{"compound": "Ga-Zn-O in the amorphous phase (Ga:Zn at. ratio 5:1)", "system": "Ga atom (bonded to 4 O at 1.80 to 1.89 Å) (the 3rd highest in coupling of 3 such), no defects, quench #7", "method": "r2SCAN", "remark": "such values missed their lab check; a learned potential made the glass", "quadrupole coupling C_Q of ⁷¹Ga [MHz]": -16.4, "field-gradient asymmetry η": 0.61}
{"compound": "amorphous mixed oxide of indium, gallium and zinc in the atomic proportions 1:4:1", "system": "Ga atom (bonded to 4 O; 2.64 Å from the defect) at an O vacancy (charge +2; the missing O was bonded to 1 In and 2 Ga; nearest metals Ga at 2.1 Å, In at 2.1 Å, Ga at 2.6 Å, Ga at 3.0 Å and In at 3.5 Å)", "method": "HSE06 on r²SCAN geometries", "remark": "such values missed their lab check; a learned potential made the glass", "quadrupole coupling C_Q of ⁷¹Ga [MHz]": 27.8}
{"compound": "In-Ga-O in the amorphous phase (In:Ga at. ratio 1:5)", "system": "Ga atom (bonded to 5 O; 3.62 Å from the defect) at an O vacancy (charge +2; the missing O was bonded to 3 Ga; nearest metals Ga at 1.6 Å, Ga at 2.0 Å, Ga at 2.1 Å, In at 2.9 Å and Ga at 3.6 Å)", "method": "r2SCAN", "remark": "such values missed their lab check; a learned potential made the glass", "quadrupole coupling C_Q of ⁷¹Ga [MHz]": -18.4, "field-gradient asymmetry η": 0.70}
{"compound": "amorphous mixed oxide of indium, gallium and zinc in the atomic proportions 3:2:1", "system": "Ga atom (bonded to 4 O and 1 H; to 4 O without the defect; 1.72 Å from the defect) at an O vacancy holding one H (charge +1; as H on metal; the missing O was bonded to 1 In, 1 Ga and 1 Zn; nearest metals Ga at 1.8 Å, Zn at 1.9 Å, In at 2.3 Å, Ga at 3.2 Å and Ga at 3.5 Å)", "method": "HSE06 on r²SCAN geometries", "remark": "such values missed their lab check; a learned potential made the glass", "quadrupole coupling C_Q of ⁷¹Ga [MHz]": 15.5}
{"compound": "amorphous mixed oxide of indium, gallium and zinc in the atomic proportions 1:3:6", "system": "Ga atom (bonded to 4 O; 3.45 Å from the defect) at interstitial H (charge +1; as a hydroxyl; nearest metals Zn at 2.3 Å, Zn at 2.4 Å, Zn at 2.8 Å, Zn at 2.9 Å and In at 2.9 Å)", "method": "HSE06 on r²SCAN geometries", "remark": "such values missed their lab check; a learned potential made the glass; the sign means little, as η is near 1", "quadrupole coupling C_Q of ⁷¹Ga [MHz]": 20.3}
{"compound": "Ga-Zn-O in the amorphous phase (Ga:Zn at. ratio 2:1)", "system": "Ga atom (bonded to 5 O; 3.81 Å from the defect) at an O vacancy holding one H (charge +1; as H on metal; the missing O was bonded to 2 Ga and 1 Zn; nearest metals Ga at 1.6 Å, Zn at 1.9 Å, Ga at 2.1 Å, Zn at 3.4 Å and Zn at 3.7 Å)", "method": "r2SCAN", "remark": "such values missed their lab check; a learned potential made the glass", "quadrupole coupling C_Q of ⁷¹Ga [MHz]": 16.7, "field-gradient asymmetry η": 0.58}
{"compound": "Ga-Zn-O in the amorphous phase (Ga:Zn at. ratio 1:1)", "system": "Ga atom (bonded to 4 O; 2.96 Å from the defect) at an O vacancy (charge +2; the missing O was bonded to 4 Zn; nearest metals Zn at 1.8 Å, Zn at 2.1 Å, Zn at 2.4 Å, Zn at 2.5 Å and Ga at 3.0 Å)", "method": "LAK on r²SCAN geometries", "remark": "such values missed their lab check; a learned potential made the glass", "quadrupole coupling C_Q of ⁷¹Ga [MHz]": 17.7}
{"compound": "amorphous mixed oxide of indium, gallium and zinc in the atomic proportions 2:3:1", "system": "Ga atom (bonded to 4 O; to 5 O without the defect; 2.56 Å from the defect) at an O vacancy (charge +2; the missing O was bonded to 3 In and 1 Ga; nearest metals In at 2.4 Å, In at 2.4 Å, In at 2.5 Å, Ga at 2.6 Å and Ga at 2.6 Å)", "method": "LAK on r²SCAN geometries", "remark": "such values missed their lab check; a learned potential made the glass; includes a lasting rearrangement of the glass", "quadrupole coupling C_Q of ⁷¹Ga [MHz]": 10.6}
{"compound": "In-Ga-O in the amorphous phase (In:Ga at. ratio 1:1)", "system": "Ga atom (bonded to 5 O; to 4 O without the defect; 3.84 Å from the defect) at an O vacancy (charge +2; the missing O was bonded to 4 In; nearest metals In at 2.1 Å, In at 2.2 Å, In at 2.2 Å, In at 2.2 Å and Ga at 3.4 Å)", "method": "HSE06 on r²SCAN geometries", "remark": "such values missed their lab check; a learned potential made the glass", "quadrupole coupling C_Q of ⁷¹Ga [MHz]": 15.6}
{"compound": "amorphous Ga2O3", "system": "Ga atom (bonded to 4 O; 3.34 Å from the defect) at an O vacancy (charge +2; the missing O was bonded to 3 Ga; nearest metals Ga at 1.9 Å, Ga at 2.4 Å, Ga at 2.7 Å, Ga at 3.0 Å and Ga at 3.2 Å)", "method": "r2SCAN", "remark": "such values missed their lab check; a learned potential made the glass", "quadrupole coupling C_Q of ⁷¹Ga [MHz]": 12.6, "field-gradient asymmetry η": 0.65}
{"compound": "amorphous mixed oxide of indium, gallium and zinc in the atomic proportions 1:2:1", "system": "Ga atom (bonded to 4 O at 1.82 to 1.85 Å), no defects, quench #8", "method": "HSE06 on r²SCAN geometries", "remark": "such values missed their lab check; a learned potential made the glass", "quadrupole coupling C_Q of ⁷¹Ga [MHz]": 14.2}
{"compound": "amorphous InGaZnO4 quenched at 3 K/ps", "system": "Ga atom (bonded to 4 O; 3.81 Å from the defect) at an O vacancy (charge +2; the missing O was bonded to 1 In and 1 Ga; nearest metals In at 2.3 Å, Zn at 2.9 Å, Ga at 3.1 Å, In at 3.2 Å and In at 3.3 Å)", "method": "LAK on r²SCAN geometries", "remark": "such values missed their lab check; a learned potential made the glass; includes a lasting rearrangement of the glass; the sign means little, as η is near 1", "quadrupole coupling C_Q of ⁷¹Ga [MHz]": 13.6}
{"compound": "amorphous In-Ga-Zn oxide (In:Ga:Zn = 1:1:2)", "system": "Ga atom (bonded to 4 O; 3.00 Å from the defect) at interstitial H (charge -1; as H on metal; nearest metals Zn at 1.6 Å, In at 1.9 Å, Ga at 2.5 Å, Ga at 3.0 Å and Ga at 3.4 Å)", "method": "HSE06 on r²SCAN geometries", "remark": "such values missed their lab check; a learned potential made the glass; usually not the lowest form at this charge; includes a lasting rearrangement of the glass", "quadrupole coupling C_Q of ⁷¹Ga [MHz]": 14.6}
{"compound": "In-Ga-O in the amorphous phase (In:Ga at. ratio 2:1)", "system": "Ga atom (bonded to 5 O; 2.91 Å from the defect) at interstitial H (charge -1; as H on metal; nearest metals Ga at 1.8 Å, In at 1.9 Å, Ga at 2.5 Å, Ga at 2.9 Å and Ga at 3.1 Å)", "method": "LAK on r²SCAN geometries", "remark": "such values missed their lab check; a learned potential made the glass; usually not the lowest form at this charge", "quadrupole coupling C_Q of ⁷¹Ga [MHz]": -12.4}
{"compound": "amorphous Ga-Zn oxide (Ga:Zn = 1:2)", "system": "Ga atom (bonded to 4 O; 3.74 Å from the defect) at interstitial H (charge -1; as H on metal; nearest metals Zn at 1.7 Å, Zn at 1.7 Å, Zn at 2.6 Å, Ga at 2.7 Å and Zn at 2.7 Å)", "method": "r2SCAN", "remark": "such values missed their lab check; a learned potential made the glass; usually not the lowest form at this charge", "quadrupole coupling C_Q of ⁷¹Ga [MHz]": -7.3, "field-gradient asymmetry η": 0.66}